DFT results

rhombohedral Zn4Mg3S5Se2 [R3m], [0001], [11-20] shear strain component = +3.6%
functional: sX-LDA
calculated lowest direct band-gap energy E_dir: 2.562 eV

Ru2PtCuAl2 [C2]
functional: r²SCAN
room-temperature resistivity: 28.7 μΩ-cm

Fr2NaGaCl6 [Fm-3m]
functional: r2SCAN+D3(BJ)-ATM
atomic volume: 28.0 Å3/atom

tetragonal NiIrY2B2N2 [P-4m2]
functional: TPSS
formation energy from the elements: -1.21 eV per atom

tetragonal scandium tantalate (ScTaO4) [I-4m2]
functional: PBEsol
elastic stiffness c13: 123.9 GPa
elastic stiffness c33: 188.8 GPa
elastic stiffness c44: 32.40 GPa
Poisson's ratio (Voigt–Reuss–Hill average): 0.358
v_L (polycrystal): 6.407 km s⁻¹
shear sound speed (polycrystalline): 3.010 km s⁻¹

orthorhombic AuPtIrHf [Pmmm]
functional: HSE06
compression modulus: 239 GPa

tetragonal Sn2CaSb [P4/mmm], biaxial ε_∥ = -1.5%, (001) plane
functional: r²SCAN
remark: doubtful
average electron speed at the Fermi level: 7.717 10⁵ m/s
E_strain: 3.829 meV per atom

tetragonal SnRh2Ti [I4/mmm]
functional: PET-MAD-S 1.6 (machine-learned potential)
formation energy from the elements: -0.77 eV per atom

SrHOBr [P63mc]
functional: vdW-DF2
orientationally averaged effective hole mass (harmonic average): 1.397 mₑ
polycrystalline shear modulus in the Voigt-Reuss-Hill approximation: 12.90 GPa
Hill-averaged Young's modulus: 34.47 GPa
elastic stiffness c11: 59.36 GPa
elastic stiffness c12: 30.49 GPa

monoclinic SnCdSiO5 [C2/c], uniaxial strain ε = -2.4% along [001]
functional: MACE-MPA-0+D3(BJ) (machine-learned potential)
E_strain: 4.026 meV per atom
σ (uniaxial, tension positive): -4.411 GPa

orthorhombic Hg4MgSTe4 [Imm2]
functional: HSE06
calculated lowest direct band-gap energy E_dir: 0.300 eV

monoclinic ZnCaBaCs2Se4 [Cm], biaxial ε_∥ = +3%, (010) plane
functional: r²SCAN
remark: without LO-TO splitting
ω_max(Γ): 254 cm⁻¹

Al4P2AsSb [R3m], -1.5% biaxial strain in the (0001) plane
functional: PBEsol
remark: without LO-TO splitting
ω_max(Γ): 432 cm⁻¹

tetragonal Bi2TmSe4Br [P4/mmm]
functional: MACE-MPA-0 (machine-learned potential)
lowest q = 0 optical phonon frequency ν_opt (minus sign if imaginary): -50.78 cm⁻¹

rhombohedral AlZn3Cd2 [R-3m]
functional: PBEsol
calculated band gap: 0.00 eV

SrMoO4 [P4/nbm]
functional: HSE06
calculated band gap: 4.64 eV

trigonal ReTiS2Te2 [P3m1]
functional: rVV10
compression modulus: 42 GPa

tetragonal Pd2NbTi3 [P4/mmm]
functional: PBEsol
formation energy from the elements: -0.38 eV per atom

trigonal TaVCSe2 [P3m1], biaxial ε_∥ = +1.5%, (11-20) plane
functional: r2SCAN+D3(BJ)
lowest q = 0 optical phonon frequency ν_opt (minus sign if imaginary): 104.4 cm⁻¹

TaMo2Mn [Immm]
functional: HSE06
compression modulus: 262 GPa

CdMg3O4 [Cmmm]
functional: r²SCAN
CBM effective mass: 0.31 mₑ

monoclinic NbLaBa2O6 [C2/m], uniaxial strain ε = -1% along [100]
functional: HSE06
remark: without LO-TO splitting
ω_max(Γ): 780 cm⁻¹

monoclinic bismuth oxysulfide (Bi2O2S) [C2/c]
functional: r²SCAN
formation energy from the elements: -0.95 eV per atom

ZrTe2S [P21/m]
functional: SCAN+rVV10
calculated band gap: 0.00 eV